Computed values

zinc-blende CoN(331) slab | DFT-r2SCAN | surface energy 1.5 J/m²
GaSnSb(21-30) slab [P6_3/mmc, No. 194] | r2SCAN+rVV10 | surface energy 0.7 J/m²
NaCuMn2Se3 [Cmcm], (111) surface | DFT-r2SCAN | surface energy 0.4 J/m²
Al2IrO6(2-1-14) slab [P-31c, No. 163] | DFT-r2SCAN | surface energy 1.2 J/m²
Ni2GaAs(011) slab [Pmn2_1, No. 31], nonmagnetic calculation | DFT-r2SCAN | surface energy 1.4 J/m²
Na6Cd2O2(O2)3(0001) slab [R3m, No. 160] | r2SCAN+rVV10 (remark: may be polar) | surface energy 0.8 J/m²
Li3CaCuTe3(001) slab [I-4m2, No. 119] | r2SCAN+rVV10 | surface energy 0.4 J/m²
Be19B2C9(0001) slab [P6_3mc, No. 186] | DFT-PBEsol | surface energy 1.6 J/m²
Ti3Sn(310) slab [Pm-3n, No. 223] | DFT-r2SCAN | surface energy 1.8 J/m²
Li4Mn3Cr(PO4)4(010) slab [Pm, No. 6] | DFT-r2SCAN | surface energy 0.7 J/m²
V2P(031) slab [Amm2, No. 38] | DFT-r2SCAN | surface energy 2.1 J/m²
MnZn2(331) slab [Fd-3m, No. 227] | DFT-r2SCAN | surface energy 1.4 J/m²
Al2SiTe(100) slab [I-42d, No. 122] | r2SCAN+rVV10 | surface energy 0.9 J/m²
CeCoB4(111) slab [Cmmm, No. 65] | DFT-r2SCAN | surface energy 2.0 J/m²
Cs3Ag3Bi2 [Cmce], (010) surface | DFT-r2SCAN | surface energy 0.1 J/m²
Zr4V3CrAs4(010) slab [Pm, No. 6] | DFT-r2SCAN | surface energy 1.9 J/m²